Computed values

With DFT (r2SCAN), we obtain for a Zn atom (with a share of the trapped electrons; neighbours O at 1.95 and 2.18 Å; H at 1.97 Å; nearest metal In at 2.61 Å; 1.47 Å from the defect) at an O vacancy holding one H (charge -1; as H on metal; the missing O was bonded to 1 In, 1 Ga and 1 Zn; nearest metals Zn at 1.5 Å, Ga at 1.9 Å, In at 2.2 Å, Zn at 2.7 Å and In at 3.1 Å) in InGaZnO$_{4}$ in a low-density amorphous state at 5.24 g/cm³ (remark: a learned potential made the glass; metals trap two of the electrons, and in HSE06 such forms are almost never as stable as charge +1) an increase in s-electron count within the atomic sphere relative to the same atom without the defect of 0.10.